Computed values

monoclinic BaTeBr₆ (space group C2/m, #12) by PET-MAD-S 1.6 (machine-learned potential) -> V/N 36.2 Å³ per atom
orthorhombic Al₃Ru₄Nb (space group Cmmm, #65), (100) in-plane biaxial strain of -1.6% by r²SCAN -> V/N 13.6 Å³ per atom